First-principles data

| Compound | System | Method | Nuclear quadrupole coupling constant (NQCC) of gallium-69 [MHz] | Voronoi atomic spin population ρ [electrons] |
|---|---|---|---|---|
| hexagonal gallium mononitride | Zn_Ga–B_Ga center, charge 0, spin 1/2, about C1 symmetry, nucleus: Ga with 4 N at 1.94 to 1.96 Å, 3.5 Å from the atom with the most spin | r2SCAN on HSE06 geometries | 3.59 | -0.002 |